InGaZnO₄ (amorphous, quench rate = 3 K/ps), O atom (of a hydroxyl; neighbours Zn at 2.01 Å (which has 4 O), In at 2.28 Å (6 O), In at 2.30 Å (5 O); H at 0.987 Å; 0.99 Å from the defect) at interstitial H (charge +1; as a hydroxyl; nearest metals Zn at 2.4 Å, In at 2.6 Å, In at 2.7 Å, Zn at 2.9 Å and Zn at 3.0 Å), 1 eV broadening, energy scale calibrated to ZnO's measured peak by LAK with a full core hole on r2SCAN geometries (remark: not checked against measurements; a learned potential made the glass) => peak cross-section of the O K-edge absorption (1st of 3 peaks) 1.08 Mb, peak cross-section of the O K-edge absorption (2nd of 3 peaks) 1.14 Mb, peak cross-section of the O K-edge absorption (3rd of 3 peaks) 0.38 Mb
amorphous In-Ga-O with In:Ga = 1:5, O atom (neighbours Ga at 1.84 Å (which has 4 O), Ga at 1.84 Å (4 O), Ga at 1.96 Å (5 O); 2.37 Å from the defect) at an O vacancy (charge +2; the missing O was bonded to 3 Ga; nearest metals Ga at 2.1 Å, Ga at 2.3 Å, Ga at 2.7 Å, Ga at 2.7 Å and Ga at 3.8 Å), 1 eV broadening, energy scale calibrated to ZnO's measured peak by r2SCAN with a full core hole (remark: not checked against measurements; a learned potential made the glass) => peak cross-section of the O K-edge absorption (1st of 2 peaks) 1.29 Mb, peak cross-section of the O K-edge absorption (2nd of 2 peaks) 0.68 Mb
amorphous In-Zn-O with In:Zn = 5:1, O atom (neighbours In at 2.11 Å (which has 5 O), In at 2.16 Å (6 O), In at 2.31 Å (6 O), In at 2.36 Å (6 O)), defect-free, quenched sample 3, 1 eV broadening, energy scale calibrated to ZnO's measured peak by r2SCAN with half a core hole (remark: not checked against measurements; a learned potential made the glass) => peak cross-section of the O K-edge absorption (1st of 2 peaks) 1.19 Mb, peak cross-section of the O K-edge absorption (2nd of 2 peaks) 1.03 Mb
amorphous In-Zn-O with In:Zn = 1:2, O atom (neighbours Zn at 1.95 Å (which has 4 O), Zn at 1.97 Å (4 O), In at 2.17 Å (5 O), In at 2.48 Å (6 O)), defect-free, quenched sample 6, 1 eV broadening, energy scale calibrated to ZnO's measured peak by r2SCAN with a full core hole (remark: not checked against measurements; a learned potential made the glass) => peak cross-section of the O K-edge absorption (1st of 2 peaks) 0.84 Mb, peak cross-section of the O K-edge absorption (2nd of 2 peaks) 0.79 Mb
amorphous In-Ga-Zn-O (In:Ga:Zn = 1:4:1), O atom (neighbours Ga at 1.91 Å (which has 5 O), Ga at 1.97 Å (5 O), In at 2.12 Å (6 O)), defect-free, quenched sample 8, 1 eV broadening, energy scale calibrated to ZnO's measured peak by LAK with a full core hole on r2SCAN geometries (remark: not checked against measurements; a learned potential made the glass) => peak cross-section of the O K-edge absorption (1st of 2 peaks) 1.26 Mb, peak cross-section of the O K-edge absorption (2nd of 2 peaks) 0.59 Mb
amorphous In-Zn-O with In:Zn = 2:1, O atom (neighbours Zn at 1.99 Å (which has 4 O), In at 2.10 Å (5 O), In at 2.15 Å (5 O)), defect-free, quenched sample 1, 1 eV broadening, energy scale calibrated to ZnO's measured peak by LAK with a full core hole on r2SCAN geometries (remark: not checked against measurements; a learned potential made the glass) => peak cross-section of the O K-edge absorption (1st of 4 peaks) 0.83 Mb, peak cross-section of the O K-edge absorption (2nd of 4 peaks) 0.77 Mb, peak cross-section of the O K-edge absorption (3rd of 4 peaks) 0.57 Mb, peak cross-section of the O K-edge absorption (4th of 4 peaks) 0.39 Mb
amorphous Ga-Zn-O with Ga:Zn = 1:2, O atom (neighbours Ga at 1.86 Å (which has 4 O), Zn at 2.01 Å (4 O), Zn at 2.01 Å (4 O), Zn at 2.18 Å (4 O); 2.73 Å from the defect) at an O vacancy (charge +2; the missing O was bonded to 4 Zn; nearest metals Zn at 2.1 Å, Zn at 2.4 Å, Zn at 2.5 Å, Zn at 2.9 Å and Ga at 3.0 Å), 1 eV broadening, energy scale calibrated to ZnO's measured peak by r2SCAN with half a core hole (remark: not checked against measurements; a learned potential made the glass; includes a lasting rearrangement of the glass) => peak cross-section of the O K-edge absorption (1st of 2 peaks) 0.98 Mb, peak cross-section of the O K-edge absorption (2nd of 2 peaks) 1.47 Mb
amorphous In-Ga-O with In:Ga = 1:1, O atom (neighbours In at 2.01 Å (which has 5 O), In at 2.04 Å (5 O), In at 2.22 Å (6 O)), defect-free, quenched sample 7, 1 eV broadening, energy scale calibrated to ZnO's measured peak by r2SCAN with a full core hole (remark: not checked against measurements; a learned potential made the glass) => peak cross-section of the O K-edge absorption (1st of 4 peaks) 0.83 Mb, peak cross-section of the O K-edge absorption (2nd of 4 peaks) 0.67 Mb, peak cross-section of the O K-edge absorption (3rd of 4 peaks) 0.71 Mb, peak cross-section of the O K-edge absorption (4th of 4 peaks) 0.45 Mb